Formula, Space group, System, Method, Remark, Calculated band gap [eV], measured
tetragonal Al4Ir8Mo2NbW, "I4/mmm, No. 139", -, PBEsol, -, 0.0, -
tetragonal Hf5In2Nb(1 0 0) slab, "I4/mmm, No. 139", 6.5 Å slab, HSE06, -, 0.0, -
tetragonal AgZr4(0 0 1) slab, "I4/mmm, No. 139", 10.6 Å slab, HSE06, -, 0.0, -
ZrTi4, I4/m, "(101) surface, 10.5 Å film", HSE06, -, 0.0, -
monoclinic ordered SrPbSTe0.5Se0.5, "Pm, No. 6", -, HSE06, -, 2.3, -
orthorhombic CoNbTa, "Fmmm, No. 69", -, r2SCAN+rVV10, -, 0.0, -
tetragonal Pt3Rh2(1 0 1) slab, "I4/mmm, No. 139", 8.1 Å slab, HSE06, -, 0.0, -
monoclinic As2Sb2Se2Te, "Pm, No. 6", -, LDA, -, 0.0, -
Y2CS, P63/mmc, "(11-20) surface, 9.2 Å film", r2SCAN+rVV10, -, 0.3, -
hexagonal O3W, "P6/mmm, No. 191", -, vdW-DF2, -, 0.8, "O3W (hexagonal, P6/mmm): optical gap = 3.17 eV (nanostructure, hydrothermal nanosheet film grown with 20% ethanol, UV-Vis Tauc plot)"
Pd, Fm-3m, "(111) surface, 4.5 Å film", r2SCAN, -, 0.0, "bulk Pd (Fm-3m): band gap = 0 eV (a metal, no gap)"
As2AuCs3K2, -, "thin (11-20)-oriented layer, thickness ≈ 9 Å, indices referred to the ordered cell, In substituted for the outermost Au", HISS+SOC, doubtful: the gap is so narrow that the bands may be crossed or inverted, 0.1, -
rhombohedral ordered ScP0.5As0.5(11-20) slab, "R-3m, No. 166", 9.4 Å slab, r2SCAN+D3(BJ)+SOC, -, 0.0, -
orthorhombic AgSScSe2Sr(1 1 0) slab, "Cmcm, No. 63", 3.8 Å slab, r2SCAN+D3(BJ)-ATM, -, 1.3, -
SrRh2As2, I4/mmm, "(101) surface, 11.4 Å film", HSE06, -, 0.0, -
hexagonal CuH(11-20) slab, "P63mc, No. 186", 7.1 Å slab, PBEsol, -, 0.8, -
tetragonal Br2Cl4K2Mn(1 0 1) slab, "I4/mmm, No. 139", 11.3 Å slab, HISS, -, 1.8, -
cubic CuGaGe, "F-43m, No. 216", -, HISS+SOC, -, 0.0, -
tetragonal Pt7Si2Zn, "I4/mmm, No. 139", -, optPBE-vdW, -, 0.0, -
TaRu2Ge, I4/mmm, -, r2SCAN+SOC, -, 0.0, -
Nb5W4Mo, P4/mmm, "(101) surface, 9.4 Å film", HSE06, -, 0.0, -
orthorhombic AgAlCu2(1 0 0) slab, "Pmmn, No. 59", 6.4 Å slab, HSE06, -, 0.0, -
Ca3N6W2, -, "thin (101)-oriented layer, thickness ≈ 8 Å, indices referred to the ordered cell, P substituted for the outermost N", HSE06, -, 1.4, -
monoclinic Al4GaInSe6, "Cm, No. 8", -, r2SCAN, -, 2.0, -